Rh(cod)Cp adsorbed on Rh(100), cod: 1,5-cyclooctadiene | rev-vdW-DF2 | shortest bond from adsorbate C to surface Rh 2.16 Å | longest Rh-C bond length within the adsorbate 2.49 Å | longest C-C bond length within the adsorbate 1.54 Å